Calculated properties

- Ca$_2$LiNaCl$_6$ (R3): HSEsol computed band gap 6.85 eV